Simulation summary

germanium, Gaᵢ migration, +1 charge state / HSE06 / migration barrier (in all three dimensions): 1.23 eV
Al2O3 (C2/m), Sc migration by the vacancy mechanism, θ-phase, on Al's site, paired with a vacancy of Al, charge -3 / r²SCAN / migration barrier (along [0 1 0]): 2.57 eV / top of the highest hop in which the guest moves: 1.82 eV / upper bound on the migration barrier (within the (1 0 0) plane): 2.76 eV / upper bound on the migration barrier (in all three dimensions): 3.22 eV
SiO2, H migration by the interstitial mechanism, α-quartz, charge +1 / r²SCAN (remark: this method missed its lab check) / migration barrier (along [0 0 1]): 0.31 eV
wurtzite beryllium oxide, Geᵢ migration, +4 charge state / HSE06 (remark: In r2SCAN another form that isn't compact lies up to 0.2 eV below the one that the barrier counts from) / migration barrier (in all three dimensions): 2.82 eV
4H-silicon carbide, Caᵢ migration, +2 charge state / r²SCAN / migration barrier (within the (0 0 1) plane): 2.72 eV / upper bound on the migration barrier (in all three dimensions): 3.16 eV
InP (F-43m), N migration by the vacancy mechanism, zinc-blende, on P's site, paired with a vacancy of P, charge -1 / r²SCAN / migration barrier (in all three dimensions): 1.99 eV / top of the highest hop in which the guest moves: 1.99 eV
diamond-cubic carbon, migration of the Te_C–v_C pair, neutral / HSE06 (remark: r2SCAN's barrier changed by -0.51 eV from the smaller supercell to the larger, so it may not be converged in the cell's size) / migration barrier (in all three dimensions): 10.85 eV
zinc oxide, Crᵢ migration, +3 charge state, unpaired electrons: 3 / r²SCAN (remark: this method missed its lab check) / migration barrier (within the (0 0 1) plane): 1.25 eV
silicon, migration of the C_Si–v_Si pair, -1 charge state, unpaired electrons: 1 / HSE06 / migration barrier (in all three dimensions): 2.83 eV / top of the highest hop in which the guest moves: 2.78 eV
ordered zinc-blende InGaAs₂, Brᵢ migration, -1 charge state / r²SCAN / migration barrier (within the (0 0 1) plane): 0.98 eV / upper bound on the migration barrier (in all three dimensions): 1.37 eV
polar orthorhombic hafnium oxide, Agᵢ migration, neutral, unpaired electrons: 1 / r²SCAN / migration barrier (along [0 0 1]): 1.24 eV / upper bound on the migration barrier (within the (0 1 0) plane): 1.59 eV / upper bound on the migration barrier (in all three dimensions): 2.00 eV
BN, Ca migration by the interstitial mechanism, hexagonal, charge +2 / CCSD(T) embedded in RPA+ (remark: this method missed its lab check) / migration barrier (within the (0 0 1) plane): 0.42 eV
gallium phosphide, Moᵢ migration, neutral / RPA+ on HSE06's orbitals (remark: If the spin changes on the way, to 4 unpaired electrons, the barrier in r2SCAN could be as low as 1.72 eV; If the spin changes on the way, to 4 unpaired electrons, the barrier in HSE06 could be as low as 1.74 eV; If the spin changes on the way, to 2 unpaired electrons, the barrier in r2SCAN in the smaller cell could be as low as 2.10 eV) / migration barrier (in all three dimensions): 2.45 eV
β-silicon nitride, Asᵢ migration, -1 charge state / r²SCAN / migration barrier (along [0 0 1]): 0.38 eV
tetragonal strontium titanate, Wᵢ migration, +6 charge state / HSE06 (remark: In r2SCAN a form with the displaced host atom further from the guest, or the host further rearranged, lies up to 0.1 eV below the lowest compact form) / migration barrier (in all three dimensions): 3.62 eV
bixbyite indium oxide, migration of the F_O–v_O pair, +3 charge state / HSE06 (remark: The guest and the vacancy have formal charges of one sign, so they may repel, and be kept together only by the definition) / migration barrier (in all three dimensions): 1.03 eV / top of the highest hop in which the guest moves: 0.85 eV